{"compound": "monoclinic CoCu4", "space_group": "C2/m, no. 12", "method": "DFT-HSE06", "density of states within about 0.4 eV of the Fermi energy [states/eV per atom]": 0.293, "spin polarization P close to the Fermi level [%]": -23.51, "largest single-site spin moment (m_max) [Bohr magnetons]": 2.171}
{"compound": "monoclinic ordered SrZn1.5Cd0.5GeSi", "space_group": "C2, no. 5", "method": "DFT-r2SCAN", "density of states within about 0.4 eV of the Fermi energy [states/eV per atom]": 0.188, "maximum phonon frequency at Γ (simulation cell) [cm-1]": 338.6}
{"compound": "orthorhombic BaMnNiAs2", "space_group": "F222, no. 22", "method": "vdW-DF-cx", "density of states within about 0.4 eV of the Fermi energy [states/eV per atom]": 0.731, "spin polarization P close to the Fermi level [%]": 17.62, "largest single-site spin moment (m_max) [Bohr magnetons]": 2.866}
{"compound": "Ag3AlB8", "space_group": "P6/mmm", "method": "DFT-HSE06", "density of states within about 0.4 eV of the Fermi energy [states/eV per atom]": 0.188}
{"compound": "monoclinic PbSi2CGe2", "space_group": "Cm, no. 8", "method": "DFT (LDA)", "density of states within about 0.4 eV of the Fermi energy [states/eV per atom]": 0.050}
{"compound": "cubic Hg3Cu", "space_group": "Pm-3m, no. 221", "method": "DFT-HSE06", "density of states within about 0.4 eV of the Fermi energy [states/eV per atom]": 0.299, "maximum phonon frequency at Γ (simulation cell) [cm-1]": 126.8}
{"compound": "L12 TiAl3", "space_group": "Pm-3m", "method": "DFT-r2SCAN", "density of states within about 0.4 eV of the Fermi energy [states/eV per atom]": 0.527, "G_H [GPa]": 79.61, "Hill-averaged Young's modulus [GPa]": 194.4, "C11 [GPa]": 210.1, "C12 [GPa]": 69.36, "C44 [GPa]": 86.47, "experiment": "TiAl3 (tI8, I4/mmm): shear modulus = 93 GPa (polycrystal, average of single-crystal constants), Young's modulus = 215.7 GPa (polycrystal, average of single-crystal constants)"}
{"compound": "monoclinic Ru2Co3", "space_group": "C2/m, no. 12", "method": "DFT-r2SCAN", "density of states within about 0.4 eV of the Fermi energy [states/eV per atom]": 1.025, "spin polarization P close to the Fermi level [%]": -33.91, "largest single-site spin moment (m_max) [Bohr magnetons]": 1.993}
{"compound": "orthorhombic W3Rh5", "space_group": "Amm2, no. 38", "method": "DFT-HSE06", "density of states within about 0.4 eV of the Fermi energy [states/eV per atom]": 0.565, "maximum phonon frequency at Γ (simulation cell) [cm-1]": 253.0}
{"compound": "TiRh2", "space_group": "P2/m", "method": "rev-vdW-DF2", "density of states within about 0.4 eV of the Fermi energy [states/eV per atom]": 0.709}
{"compound": "tetragonal MgYAgAu", "space_group": "I4/mmm, no. 139", "method": "optB88-vdW", "density of states within about 0.4 eV of the Fermi energy [states/eV per atom]": 0.577}
{"compound": "monoclinic MoSe3", "space_group": "P21/c, no. 14", "method": "DFT-r2SCAN", "density of states within about 0.4 eV of the Fermi energy [states/eV per atom]": 0.414}
{"compound": "monoclinic La3Fe6Si2Ge", "space_group": "C2/m, no. 12", "method": "optB88-vdW", "density of states within about 0.4 eV of the Fermi energy [states/eV per atom]": 0.844, "spin polarization P close to the Fermi level [%]": -11.03, "largest single-site spin moment (m_max) [Bohr magnetons]": 1.490}
{"compound": "rhombohedral ordered Sr0.5Ca1.5Mg3Ga", "space_group": "R3m, no. 160", "method": "vdW-DF", "density of states within about 0.4 eV of the Fermi energy [states/eV per atom]": 0.644}
{"compound": "monoclinic TiSi2", "space_group": "P21/m, no. 11", "method": "r2SCAN-L", "density of states within about 0.4 eV of the Fermi energy [states/eV per atom]": 0.284}
{"compound": "tetragonal MnRh2Al3", "space_group": "P4/mmm, no. 123", "method": "vdW-DF-cx", "density of states within about 0.4 eV of the Fermi energy [states/eV per atom]": 0.399, "spin polarization P close to the Fermi level [%]": -14.10, "largest single-site spin moment (m_max) [Bohr magnetons]": 2.306}
{"compound": "WCuIrRh", "space_group": "F222", "method": "DFT (LDA)", "density of states within about 0.4 eV of the Fermi energy [states/eV per atom]": 0.489}
{"compound": "orthorhombic Ca2RuRhN2", "space_group": "Pmmm, no. 47", "method": "DFT-PBEsol", "density of states within about 0.4 eV of the Fermi energy [states/eV per atom]": 0.470, "maximum phonon frequency at Γ (simulation cell) [cm-1]": 849.8}
{"compound": "trigonal ordered TiMoS0.5Se3.5", "space_group": "P3m1, no. 156", "method": "GFN1-xTB (tight binding)", "remark": "doubtful: it relaxed to a cell whose proportions differ from the given one's by over 8%", "density of states within about 0.4 eV of the Fermi energy [states/eV per atom]": 0.642}
{"compound": "monoclinic ordered LaZnAs0.5P0.5", "space_group": "C2/m, no. 12", "method": "DFT (LDA)", "density of states within about 0.4 eV of the Fermi energy [states/eV per atom]": 0.412}
{"compound": "magnetite (Fe3O4)", "space_group": "Fd-3m", "method": "r2SCAN+rVV10", "density of states within about 0.4 eV of the Fermi energy [states/eV per atom]": 0.467, "spin polarization P close to the Fermi level [%]": -99.85}
{"compound": "Ru2C", "space_group": "Pnnm", "method": "DFT (LDA)", "density of states within about 0.4 eV of the Fermi energy [states/eV per atom]": 0.916}
{"compound": "monoclinic Pd2AgAu", "space_group": "P2/m, no. 10", "method": "BEEF-vdW", "density of states within about 0.4 eV of the Fermi energy [states/eV per atom]": 0.667, "PdAg–PdAu mixing energy (R-3m endmembers as reference) [meV per atom]": -14.60}
{"compound": "YAu2In", "space_group": "I4/mmm", "method": "DFT-HSE06", "density of states within about 0.4 eV of the Fermi energy [states/eV per atom]": 0.346}